Computed values

amorphous InGaZnO_x (In/Ga/Zn molar ratio 1/3/2), Ga atom (with a share of the trapped electrons; neighbours O at 1.84, 1.85 and 1.92 Å; nearest metal Ga at 2.51 Å; 1.55 Å from the defect) at an O vacancy (charge 0; the missing O was bonded to 1 In and 3 Ga; nearest metals Ga at 1.4 Å, Ga at 1.5 Å, Ga at 2.4 Å, In at 2.4 Å and Ga at 3.2 Å) | r2SCAN meta-GGA (remark: such values missed their lab check; a learned potential made the glass) | ⁷¹Ga QCC (C_Q) 15.5 MHz | asymmetry ηQ of the quadrupole coupling tensor 0.14
amorphous InGaZnO4, O atom (bonded to 1 In, 1 Ga and 2 Zn at 1.86 to 2.26 Å), defect-free, quenched sample 3 | HSE06 on r2SCAN geometries (remark: such values missed their lab check; a learned potential made the glass) | ¹⁷O QCC (C_Q) -2.85 MHz
bare Ru(0001) surface, reaction Ru(dmbd)(CO)3 → C9H9O3Ru* + H* (by C-H scission; Ru(dmbd)(CO)3 = tricarbonyl(2,3-dimethylbutadiene)ruthenium) at a full inhibitor layer of butylphosphonic acid (bound by BuPO3H2 → PC4H10O3* + ½ H2; 5.7 per nm²), less one molecule per cell,, 1.57 nm² cell, gas at 10 Pa | transition-state theory on optB88-vdW//r2SCAN+rVV10 (remark: not checked against measurements; from a constrained structure, not a true saddle; the final products' energy is unknown; the reference layer relaxed to a lower form; with estimated vibrations) | log10 of the net rate per site in s⁻¹ at 150 °C, for this reaction in the absence of competing ones -43.4 | log10 of the net rate per site in s⁻¹ at 250 °C, for this reaction in the absence of competing ones -35.7 | log10 of the net rate per site in s⁻¹ at 350 °C, for this reaction in the absence of competing ones -30.4
CH2NH* dissociation to CH2N* + H* on the IrAl(110) surface exposing both Al and Ir | rev-vdW-DF2 (remark: this method missed its lab check) | activation energy (Ea) relative to the adsorbed reactant state 1.14 eV | apparent activation energy relative to the gas-phase reactant -0.52 eV
Si2Cl6(ads) on bare β-phase Ga2O3(010), coverage 0.73 per nm², intact | r2SCAN+rVV10 (remark: partly dissociated, with a bond stretched by over 18%; the surface is metastable, as it has a lower form; at best metastable, as a reacted form is lower in r2SCAN+rVV10) | shortest Cl_ads–Ga_surf bond distance 2.22 Å | shortest Si_ads–O_surf bond distance 1.67 Å | largest change in silicon-chlorine bond length on adsorption 0.498 Å | maximum change in Si–Si bond length upon adsorption 0.021 Å
SiMe3(OMe) adsorbed on Si(100)-(2×1), with one H on each dimer atom, coverage 0.85 per nm², intact | rev-vdW-DF2//r2SCAN+rVV10 (remark: not checked against measurements) | binding energy to the surface (negative if bound) -0.35 eV
bare (111) surface of Cu2O, ordered monolayer of the carboxylic acid C19H38O2 (R-COOH → RCOO* + H*, R = octadecyl, H* on a surface anion), 4.84 molecules per nm², 3 per cell | BEEF-vdW on rev-vdW-DF2 geometries (remark: not checked against measurements; a non-stoichiometric surface may be more stable; not every molecule is bonded to the surface; protons moved, so the layer isn't quite the equation's product; includes a rearrangement of the surface) | per-molecule reaction energy ΔEr (from the uncoated surface and gaseous reactant, ΔEr < 0 favorable) -2.06 eV
amorphous SiCN:H with a hydrogen content of 39 at.% (simulation cell Si36N22C28H54), reaction Si-H + HCl → Si-Cl + H2 of one molecule with one Si-H bond, at one 1.49 Å bond picked for a low transition state, with the attacked Si bonded to 1 H, 1 N and 2 C, and the leaving H to 1 Si | PBE0-D3(BJ) on r2SCAN+rVV10 geometries (remark: the same calculation in r2SCAN+rVV10 missed its lab check on reaction energies; the glass is a bond-switching model) | ΔE_rxn (vs. free molecule + empty glass, by-product removed to the gas phase, negative = favourable) -1.10 eV
gaseous BCl(OEt), name: chloro(ethoxo)boron | binary-encounter-Bethe (BEB) theory on Hartree-Fock orbitals with an ωB97M-V threshold (remark: not checked against measurements) | total ionization cross section at an incident electron energy of 70 eV 11.2 Å² | total ionization cross section at an incident electron energy of 100 eV 11.0 Å² | total ionization cross section at an incident electron energy of 200 eV 8.87 Å² | total ionization cross section at an incident electron energy of 500 eV 5.25 Å² | total ionization cross section at an incident electron energy of 1000 eV 3.19 Å²
alpha-quartz SiO2 in P3221, Pd on Si's site, net spin 0 μB at charge -2 and 1 μB at charge -3 | DD-r2SCAN (remark: a lower electronic state was found; an unsure charge correction; one vibration describes it poorly; a lower state was found; such barriers missed their lab check, and real ones can be far lower) | classical electron-capture energy barrier from the crossing of the configuration-coordinate curves, initial charge -2 0.17 eV | Marcus activation energy for electron capture by the defect in charge state -2 0.07 eV
gas-phase DEA channel BCl(OH) + e⁻ → BCl⁻ + OH | PBE0-D3(BJ)//ωB97X-D3(BJ) (remark: not checked against measurements) | thermodynamic threshold energy at 0 K 4.71 eV
BN in F-43m, Cr substitutional on B, charge +1, 2 unpaired electrons, no free-carrier scattering | HSE06 (partly with r2SCAN force constants) + T-matrix and Boltzmann transport (remark: the same calculation in r2SCAN missed its lab check on dopants that give free carriers; the defect's scattering is probably a little low; leaves out scattering by the defect's spin or reorientation; from a small supercell, whose images affect the defect strongly) | threshold defect concentration (10% decrease in lattice thermal conductivity κ_lat, 300 K) 3.2e+18 cm⁻³ | threshold defect concentration (50% decrease in lattice thermal conductivity κ_lat, 300 K) 6.5e+19 cm⁻³
aqueous-phase [TiO(H3PO4)(H2O)4]2+, octahedral, singlet, ligand bound by 1 phosphoryl O, protonated at phosphoryl O ×3; ligand, in any protonation state: phosphate | ωB97M-V/SMD//B3LYP-D4 with 12 explicit outer waters | net intrinsic atomic orbital charge of the outer-sphere water molecules 0.88 e
oxygen interstitial (O_i) in a-In-Ga-Zn-O with In:Ga:Zn = 4:1:1, at a site where it rests at charge 0 as a peroxide ion, with O bonded to Zn at 2.01 Å, In at 2.21 Å, In at 2.65 Å, and O bonded to In at 2.20 Å, In at 2.26 Å | HSE06 hybrid DFT (remark: a learned potential made the glass; not checked against measurements, and a related check on crystals missed; a single hole may be bound too weakly; one site in one model; includes a lasting rearrangement of the glass) | Ec − ε(0/−) -0.21 eV | Ec − ε(−/2−) 0.78 eV | ε(0/−) − Ev 2.50 eV | ε(−/2−) − Ev 1.51 eV
neutral Si atom interacting with a neutral Se atom in vacuum, lowest electronic state found, the interaction energy over the bare nuclei's repulsion | scalar-relativistic r2SCAN (remark: not checked against measurements) | Coulomb screening function at an internuclear distance of 1.1 Å 0.00858 | Coulomb screening function at an internuclear distance of 1.2 Å 0.00597 | Coulomb screening function at an internuclear distance of 1.3 Å 0.00387 | Coulomb screening function at an internuclear distance of 1.4 Å 0.00222 | Coulomb screening function at an internuclear distance of 1.5 Å 0.000951 | Coulomb screening function at an internuclear distance of 1.6 Å 1.29e-05
CaF2-type NiSi2, vanadium substitutional on Ni | GGA-PBEsol (remark: not checked against measurements) | change in defect formation energy at -1.5% volumetric strain under hydrostatic deformation 37 meV | change in defect formation energy at +1.5% volumetric strain under hydrostatic deformation -36 meV | formation energy relative to the unstrained crystal at -2% biaxial strain in the (001) plane 107 meV | formation energy relative to the unstrained crystal at +2% biaxial strain in the (001) plane 40 meV | strain-induced shift in formation energy, uniaxial stress along [100], ε = -1% 14 meV | strain-induced shift in formation energy, uniaxial stress along [100], ε = +1% 5 meV